Formula	System	Method	Result
gaseous GaEt3	name: triethylgallium (TEGa)	ωB97X-D3(BJ)	distance from central Ga to ligand C 1.978 Å; C–Ga–C valence angle 120 deg
gas-phase ligand-exchange TS for Ga(CH3)3 + BCl3 → Ga(CH3)2Cl + BCl2CH3	singlet reaction channel	ωB97X-D3(BJ)	r(Ga–C) for the bond being broken 2.04 Å; Mayer bond order of the breaking Ga–C bond 0.80; r(B–Cl) for the bond being broken 1.81 Å; Mayer bond order of the breaking B–Cl bond 1.08; length of the developing gallium–chlorine bond 2.57 Å; Ga–Cl Mayer bond order (forming bond) 0.24
gaseous GaEt3(OMe2)	-	PBE0-D3(BJ)	d(Ga-C), centre to ligand 1.986 Å; d(Ga-O), centre to ligand 2.230 Å; IAO charge on the central Ga 0.81 e; central-atom Ga charge from Bader charge analysis 1.36 e
gaseous GaMe2(NEtMe)	name: (ethylmethylamido)dimethylgallium	ωB97X-D3(BJ)	distance from central Ga to ligand C 1.966 Å; Ga–N interatomic distance 1.831 Å; C–Ga–C valence angle 127 deg; smallest C–Ga–N bond angle 116 deg; largest ∠C–Ga–N 117 deg
gaseous Ga(iPr)3	name: triisopropylgallium	ωB97X-D3(BJ)	distance from central Ga to ligand C 1.985 Å; C–Ga–C valence angle 120 deg
gaseous Ga(CF3)⁻	doublet, anion of: (trifluoromethyl)gallium	ωB97X-D3(BJ)	Ga–C interatomic distance 2.199 Å
the gas-phase ligand exchange Ga(CH3)3 + SiH2Cl2 → Ga(CH3)2Cl + SiH2ClCH3	-	ωB97X-D3(BJ)	d(Ga-C) for the reacting bond of reactant 1 1.97 Å; BO_Mayer(Ga–C) of the reacting bond in reactant 1 1.03; Hirshfeld partial charge on the Ga atom of the first reactant 0.52 e; internuclear distance of the reacting Si–Cl bond in the second reactant 2.04 Å; Mayer bond order of the reacting Si-Cl bond in the second reactant 1.18; Hirshfeld (stockholder) charge of silicon in the second reactant 0.35 e
gaseous GaEt⁺	doublet, cation of: ethylgallium	ωB97X-D3(BJ)	distance from central Ga to ligand C 2.175 Å
gas-phase reaction between Ga(CH3)3 and SiCl2 yielding the insertion product Ga(SiCl2CH3)(CH3)2	-	ωB97X-D3(BJ)	product Ga-C distance for the bond that was broken 3.72 Å; product Mayer bond order for the broken gallium–carbon bond 0.00; new Ga–Si bond length in the product 2.40 Å; MBO(Ga–Si) for the new bond in the product 0.84; new Si–C bond length in the product 1.86 Å; MBO(Si–C) for the new bond in the product 1.15
gaseous GaMe(OMe)⁺	singlet, cation of: methoxo(methyl)gallium	ωB97X-D3(BJ)	distance from central Ga to ligand C 1.903 Å; Ga–O interatomic distance 1.684 Å; carbon–gallium–oxygen angle 172 deg
gaseous Ga(vinyl)Cl2	-	PBE0-D3(BJ)	d(Ga-C), centre to ligand 1.915 Å; d(Ga-Cl), centre to ligand 2.124 Å; IAO charge on the central Ga 0.84 e; central-atom Ga charge from Bader charge analysis 1.50 e
gaseous GaMe(OSiH3)	name: methyl(siloxo)gallium	ωB97X-D3(BJ)	Ga–C interatomic distance 1.997 Å; Ga–O interatomic distance 1.803 Å; carbon–gallium–oxygen angle 113 deg